First-principles data

Q: What does r2SCAN-L give for Al2MgO4 spinel (space group Fd-3m, cubic) (uniaxial strain ∥ [111]: +1.5%)?
A: The median photon energy of the optical transitions is 13.18 eV.

Task: estimate the GGA-PBEsol result for K2HfHF5 (space group Amm2) (at 16 GPa).
Answer: median photon energy of the optical transitions 12.69 eV

Q: What does r2SCAN meta-GGA give for AlBi2S4I (space group C2/m, monoclinic) (-1% isotropic strain within the (001) plane)?
A: The median photon energy of the optical transitions is 4.319 eV, the strain energy per atom is 1.451 meV per atom and the average in-plane stress (tensile positive) is -0.836 GPa.

Task: estimate the HSE06+BSE result for SnPbMg2Se2Te2 (space group P3m1) (-2% biaxial strain in the (0001) plane).
Answer: median photon energy of the optical transitions 3.787 eV

Q: What does LAK give for ZrAg2Rb2Se4 (space group C222, orthorhombic)?
A: The median photon energy of the optical transitions is 5.571 eV.

Task: estimate the r2SCAN meta-GGA result for Hg2Cd6S7Se (space group P3m1).
Answer: median photon energy of the optical transitions 5.319 eV

Task: estimate the TM result for ZnCN2 (space group R-3m, rhombohedral).
Answer: median photon energy of the optical transitions 6.818 eV

Task: estimate the r2SCAN meta-GGA result for 8H-SiC (space group P63mc).
Answer: median photon energy of the optical transitions 8.008 eV

Task: estimate the mBJ result for ordered Cd0.25Mg0.75O (space group Pmm2, orthorhombic).
Answer: median photon energy of the optical transitions 11.04 eV

Task: estimate the rev-vdW-DF2 result for Ni2Se3 (space group Cmcm, orthorhombic) (lattice parameters set to Pd2Se3 values).
Answer: median photon energy of the optical transitions 1.572 eV

Q: What does Hartree-Fock give for Nb2O5 (space group Pnma)?
A: The median photon energy of the optical transitions is 18.04 eV.

Q: What does AM05 give for BiIn2LaSe4 (space group P2/m, monoclinic)?
A: The median photon energy of the optical transitions is 2.637 eV.

Task: estimate the TASK result for Hg2MgS3 (space group Cm, monoclinic) (ordered Imm2 structure).
Answer: median photon energy of the optical transitions 5.880 eV

Task: estimate the r2SCAN+D3(BJ) result for rhombohedral S (space group R-3) (-0.75% biaxial strain in the (11-20) plane).
Answer: median photon energy of the optical transitions 5.953 eV, strain energy per atom 0.346 meV per atom and average in-plane stress (tensile positive) -0.218 GPa

Q: What does HSE06 hybrid DFT give for 2H-WTe2 (space group P63/mmc) (at 2 GPa)?
A: The median photon energy of the optical transitions is 4.165 eV.

Q: What does r2SCAN-L give for CaGe3Te4 (space group Pm, monoclinic)?
A: The median photon energy of the optical transitions is 2.260 eV.

Q: What does r2SCAN meta-GGA give for Ca2YSbO6 (space group Fm-3m)?
A: The median photon energy of the optical transitions is 9.240 eV.

Task: estimate the GGA-PBEsol result for Pb6S2SeTe3 (space group C2/m, monoclinic) (-0.75% isotropic strain within the (001) plane).
Answer: median photon energy of the optical transitions 2.151 eV, strain energy per atom 0.769 meV per atom and average in-plane stress (tensile positive) -0.537 GPa

Task: estimate the optPBE-vdW result for ZrS2O6 (space group P-3m1, trigonal).
Answer: median photon energy of the optical transitions 7.311 eV

Task: estimate the GGA-PBEsol result for NiCaF6 (space group R-3, rhombohedral) (+1.2% isotropic strain within the (11-20) plane).
Answer: median photon energy of the optical transitions 4.849 eV, strain energy per atom 0.199 meV per atom and average in-plane stress (tensile positive) 0.673 GPa

Q: What does r2SCAN meta-GGA give for PbN3Cl (space group P21/m)?
A: The median photon energy of the optical transitions is 5.805 eV.

Q: What does HSE06 hybrid DFT give for GaAgSO (space group Pc, monoclinic) (ordering with P1 symmetry, 50% of pairs unlike)?
A: The median photon energy of the optical transitions is 7.294 eV.

Task: estimate the r2SCAN meta-GGA result for In2BiLaO6 (space group Pmn21, orthorhombic) (-1% isotropic strain within the (010) plane).
Answer: median photon energy of the optical transitions 7.281 eV

Task: estimate the TASK result for MgSrO4 (space group C2, monoclinic) (+1.5% biaxial strain in (100), no Poisson relaxation).
Answer: median photon energy of the optical transitions 11.67 eV

Task: estimate the r2SCAN meta-GGA result for CdZn5GeO8 (space group Immm, orthorhombic) (lattice parameters set to Zn5CdSnO8 values).
Answer: median photon energy of the optical transitions 8.298 eV

Q: What does r2SCAN meta-GGA give for scheelite NbYO4?
A: The median photon energy of the optical transitions is 8.596 eV.

Task: estimate the GGA-PBEsol result for Zn3Hg2PbSe6 (space group Pmm2, orthorhombic) (lattice parameters set to CdHg2Zn3Se6 values).
Answer: median photon energy of the optical transitions 3.956 eV

Q: What does r2SCAN+rVV10 give for ZnAuI3 (space group C2/m, monoclinic) (remark: doubtful: the cell's symmetry or starting geometry may have kept it from a lower structure)?
A: The median photon energy of the optical transitions is 5.295 eV.

Task: estimate the GGA-PBEsol result for Ba2LaAcO4Cl2 (space group Amm2).
Answer: median photon energy of the optical transitions 8.093 eV

Task: estimate the TASK result for BaCaGeS4 (space group P21/m).
Answer: median photon energy of the optical transitions 7.864 eV

Task: estimate the r2SCAN meta-GGA result for RbIF6 (space group R-3m).
Answer: median photon energy of the optical transitions 8.576 eV

Q: What does MN15 give for InCuBa2O3S (space group P4/nmm, tetragonal) (+4.5% shear deformation between [110] and [001])?
A: The median photon energy of the optical transitions is 9.685 eV.